Q: What does DFT-r2SCAN give for orthorhombic DyAsTe(102) (Pnma, #62) (top layer As, then Te, from the bulk band edges) (remark: 4f levels left out)?
A: The conduction band minimum below the vacuum level is 4.71 eV.

Q: What does DFT-HSE06 give for α-MgH₂(110) (P4₂/mnm, #136) (top layer H, then Mg₂H₂, from the bulk band edges)?
A: The conduction band minimum below the vacuum level is 2.43 eV.

Q: What does r2SCAN+U give for the (001) surface of K2MnF4 (I4/mmm) (ending in F over K, from the bulk band edges)?
A: The conduction band minimum below the vacuum level is 0.35 eV.

Q: What does DFT-HSE06 give for tetragonal Ta₄Rh₅Sb₅(312) (I4̄, #82) (top layer Rh, then Ta₄Rh₃Sb₄, from the bulk band edges)?
A: The conduction band minimum below the vacuum level is 3.38 eV.

Task: estimate the DFT-HSE06 result for the (001) surface of In4GeSb2Te (I-42m) (ending in half a plane of In over 2 Sb, from the bulk band edges).
Answer: conduction band minimum below the vacuum level 4.24 eV

Task: estimate the DFT-r2SCAN result for tetragonal B₂SeS₂(110) (I4₁md, #109) (top layer BS, then Se, from the bulk band edges).
Answer: conduction band minimum below the vacuum level 3.26 eV

Q: What does DFT-r2SCAN give for the (11-20) surface of CaIn2SnO6 (R3) (ending in O over O and O, from the bulk band edges)?
A: The conduction band minimum below the vacuum level is 4.95 eV.

Q: What does r2SCAN+U+rVV10 give for the (100) surface of FeNF2 (C2/m) (ending in N over N, from the bulk band edges)?
A: The conduction band minimum below the vacuum level is 2.95 eV.

Q: What does DFT-r2SCAN give for tetragonal Cu₂InGaSe₄(101) (I4̄, #82) (top layer Cu, then Se and Cu, from the bulk band edges)?
A: The conduction band minimum below the vacuum level is 4.76 eV.

Q: What does DFT-HSE06 give for double perovskite Ca₂FeMoO₆(001) (top layer Ca₂O₂, then 2 O, from the bulk band edges)?
A: The conduction band minimum below the vacuum level is 1.91 eV.

Q: What does DFT-HSE06 give for B1 NaCl(110) (top layer NaCl, then NaCl, from the bulk band edges)?
A: The conduction band minimum below the vacuum level is 1.07 eV.
Experimentally, NaCl (Fm-3m) has an electron affinity of 0.5 eV (single crystal, from Ag vacuum threshold minus Ag contact barrier, internal photoemission threshold).

Q: What does DFT-HSE06 give for tetragonal BaGaAlSe₄(210) (P4/nbm, #125) (top layer BaSe (out of BaGaAlSe₂), then Se, GaAlSe (out of BaGaAlSe₂) and Se, from the bulk band edges)?
A: The conduction band minimum below the vacuum level is 2.24 eV.

Task: estimate the r2SCAN+rVV10 result for triclinic C₁₅H₁₆AgN₃O₃S(010) (P1̄, #2) (top layer H (out of 3 H), then H, a half layer of C, C, 2 H, H, C, 2 H (out of 3 H) and C, from the bulk band edges).
Answer: conduction band minimum below the vacuum level 1.53 eV

Task: estimate the r2SCAN+rVV10 result for monoclinic Sb₂AsS₂(201̄) (C2/m, #12) (top layer Sb, then SbAsS, from the bulk band edges).
Answer: conduction band minimum below the vacuum level 4.03 eV

Task: estimate the DFT-HSE06 result for the (010) face of thortveitite (Sc₂Si₂O₇) (top layer Sc, then 2 O, from the bulk band edges).
Answer: conduction band minimum below the vacuum level 0.94 eV

Q: What does DFT-r2SCAN give for orthorhombic Ba₂ZrF₈(001) (Pnma, #62) (top layer F, then 2 F, from the bulk band edges)?
A: The conduction band minimum below the vacuum level is 1.34 eV.

Q: What does DFT-HSE06 give for tetragonal NiNb₂O₆(100) (P4₂/mnm, #136) (top layer 3 O, then NiNb₂, from the bulk band edges)?
A: The conduction band minimum below the vacuum level is 5.30 eV.

Task: estimate the r2SCAN+U result for orthorhombic Mn₂HfWO₈(010) (Cmmm, #65) (top layer 2 O, then Mn₂HfWO₄, from the bulk band edges).
Answer: conduction band minimum below the vacuum level 5.60 eV

Task: estimate the r2SCAN+rVV10 result for rhombohedral Cs₃Zr₇BCl₂₀(101̄1) (R3̄c, #167) (top layer Cl, then 2 Cl (out of ZrCl₃), ZrCl₂ (out of ZrCl₄), ZrCl₂ (out of ZrCl₃) and Cl, from the bulk band edges).
Answer: conduction band minimum below the vacuum level 3.93 eV

Q: What does r2SCAN+rVV10 give for tetragonal BaMgBiF(101) (P4/nmm, #129) (top layer Bi, then MgF, from the bulk band edges)?
A: The conduction band minimum below the vacuum level is 3.21 eV.

Task: estimate the DFT-HSE06 result for the (001) surface of Sr2Ca2P2O (I4/mmm) (ending in Sr over P, from the bulk band edges).
Answer: conduction band minimum below the vacuum level 1.39 eV

Q: What does r2SCAN+U give for trigonal LaCrTeO₆(0001) (P3̄1c, #163) (top layer a half layer of La, then 3 O, from the bulk band edges)?
A: The conduction band minimum below the vacuum level is 0.63 eV.

Task: estimate the r2SCAN+U result for tetragonal SrMnF₄(112) (I4₁/a, #88) (top layer F, then 2 F, from the bulk band edges).
Answer: conduction band minimum below the vacuum level 1.67 eV

Task: estimate the DFT-r2SCAN result for the (100) face of monoclinic Ca₅Si₂O₈(CO₃) (P2₁/c, #14) (top layer 2 O, then Ca, from the bulk band edges).
Answer: conduction band minimum below the vacuum level 2.09 eV

Task: estimate the DFT-HSE06 result for monoclinic BaNb₂N₄(010) (Cc, #9) (top layer N, then Nb, from the bulk band edges).
Answer: conduction band minimum below the vacuum level 1.97 eV

Task: estimate the r2SCAN+U result for orthorhombic SmTiO₃(010) (top layer a half layer of SmO, then O, from the bulk band edges) (remark: 4f levels left out).
Answer: conduction band minimum below the vacuum level 1.38 eV

Q: What does r2SCAN+U give for monoclinic TiVO₄(010) (Cm, #8) (top layer TiVO₄, then TiVO₄, from the bulk band edges)?
A: The conduction band minimum below the vacuum level is 4.81 eV.

Q: What does r2SCAN+rVV10 give for trigonal ordered Cd₀.₅Zn₀.₅Se(101̄0) (P3m1, #156) (top layer CdSe, then ZnSe, from the bulk band edges)?
A: The conduction band minimum below the vacuum level is 4.47 eV.

Q: What does DFT-r2SCAN give for cubic FeN(111) (F4̄3m, #216) (top layer N, then Fe, from the bulk band edges)?
A: The conduction band minimum below the vacuum level is 5.97 eV.

Q: What does DFT-r2SCAN give for tetragonal KSb₄F₁₃(110) (I4̄, #82) (top layer a half layer of K, then F, from the bulk band edges)?
A: The conduction band minimum below the vacuum level is 2.31 eV.

Q: What does r2SCAN+rVV10 give for the (10-14) surface of TlSmSe2 (R-3m) (ending in Se over TlSm, from the bulk band edges) (remark: 4f levels left out)?
A: The conduction band minimum below the vacuum level is 2.88 eV.

Q: What does r2SCAN+U give for tetragonal FeAl₂O₄(110) (I4₁/amd, #141) (top layer a half layer of Fe, then 2 O, from the bulk band edges)?
A: The conduction band minimum below the vacuum level is 1.40 eV.